First-principles data

Task: estimate the r2SCAN result for Sr₈GaHg₇ (I4/mmm, tetragonal) (two solute atoms near each other).
Answer: electronic DOS in a window of about ±0.4 eV centered on the Fermi energy 0.634 states/eV per atom and pair interaction energy (negative = attractive) 0.002 eV

Task: estimate the PBEsol result for ordered Ge₀.₅Si₀.₅O₂ (Cmmm, orthorhombic).
Answer: ΔEf -2.25 eV per atom